r2SCAN+rVV10 predicts that O3 adsorbed on the hydroxylated (0001) surface of wurtzite ZnO with 5.6 bridging OH per nm² (intact molecule, surface coverage 0.92 nm^-2) (remark: the gap nearly closes, so it's sensitive to the cell and method; the slab has an unscreened polarization field; a bond of the surface opens) has a shortest bond from adsorbate O to surface Zn of 2.04 Å and a largest change in O-O bond length on adsorption of 0.095 Å.